Calculated properties

compound, space group, functional, remark, result
AsCl6Ga, "R-3, No. 148", DD-r²SCANH, -, calculated E_g (direct) 3.576 eV
Ba3Ge3Pb2SbSr3, "C2, No. 5", SevenNet-0 (machine-learned potential), -, lowest optical-branch frequency at the BZ center (negative for an imaginary mode) 35.08 cm-1
HfPt2Se6, C2/m, HSE, -, calculated E_g (direct) 1.512 eV
S2Se4Sn2Ti, "P3m1, No. 156", rMS-RPBEl, doubtful: it includes the strain energy of another functional's geometry, ΔH_f -0.53 eV/atom